DFT results

* Mn2O(BO3) (space group No. 14), (10-1) facet, outermost layer Mn2O3B, subsurface O: r²SCAN+U site-projected magnetic moment of the outermost Mn atoms 4.00 μB